DFT results

LDA run on Li2SnPbSe3 [Cm] finished: E_mix (ref. Li2Sn2Se3 and Li2Pb2Se3, both C2/m) = -1.290 meV per atom